Simulation summary

| crystal | space group | functional | result |
|---|---|---|---|
| Au5YLa4 | P4/mmm | r²SCAN | N_5d(EF) of La in states/(eV·La atom) 0.98; N_4f(EF) of La in states/(eV·La atom) 0.13; N_4d(EF) of Y in states/(eV·Y atom) 0.70; N_5d(EF) of Au in states/(eV·Au atom) 0.087 |
| Pt3IrB2 | C2/m | r²SCAN | total DOS at the Fermi energy calculated with SOC 0.35 per eV per atom; E_coh (SOC) 5.91 eV/atom |
| ZnPd3Mn2 | P2/m | r²SCAN | electric field gradient Vzz at Mn -1.53 ×10²¹ V/m²; Mn-site field-gradient asymmetry parameter 0.19; modulus of the manganese nuclear quadrupole coupling e²Qq/h 12.2 MHz; highest Mn NQR frequency 3.63 MHz; electric field gradient Vzz at Zn -1.68 ×10²¹ V/m²; Zn-site field-gradient asymmetry parameter 0.92 |
| Np2AcRb3S6 | C2/m | r²SCAN+rVV10 | magnetic moment 0.67 μ_B/atom |
| Ga4CuRh3Sr2 | P-4m2 | r²SCAN | density of states at the Fermi level 0.51 per eV per atom |
| In12CuCa4 | Im-3m | r²SCAN | second-order elastic constant C11 79.1 GPa; second-order elastic constant C12 30.5 GPa; second-order elastic constant C44 22.1 GPa |
| CsK4CuSb2 | R-3m | r²SCAN+rVV10 shifted to the HSE06 gap | long-wavelength limit of the optical refractive index n∞ 2.52; ε∞ 6.35; refractive index at 589 nm 3.23; birefringence in the long-wavelength limit 0.417; birefringence (λ = 589 nm) 0.910; threshold energy for direct absorption of 1 per micrometer 2.11 eV |
| In5Pt2Y | Immm | r²SCAN | shear modulus 31.7 GPa; elastic modulus (E) 85.7 GPa; Poisson ratio (ν) 0.35; density 9.84 g/cm3; modulus of hydrostatic compression 94.8 GPa; universal anisotropy index A^U 0.18 |
| CaTlAsCl6 | P312 | r²SCAN+rVV10 | formation energy per atom -1.55 eV/atom |
| Ti5Si | R32 | r²SCAN | Bader partial charge averaged over Ti sites 0.40 e; Bader partial charge averaged over Si sites -1.98 e |
| RhAg2NaF6 | R-3 | r²SCAN | Ag 4d orbital occupancy per atom 10; centre of gravity of the occupied Ag 4d states with respect to the top of the valence band -1.23 eV; Rh 4d orbital occupancy per atom 7.1; centre of gravity of the occupied Rh 4d states with respect to the top of the valence band -1.90 eV; F 2p orbital occupancy per atom 5.6; centre of gravity of the occupied F 2p states with respect to the top of the valence band -4.48 eV |
| RhMgSb | Pnma | r²SCAN | plasma frequency 3.57 eV; RMS Fermi velocity 4.07 ×10⁵ m/s; λ × ρ0 17.9 ×10⁻¹⁶ Ω m²; ωp,min 2.57 eV; ωp,max 4.62 eV; resistivity–mean free path product along the best axis 11.0 ×10⁻¹⁶ Ω m² |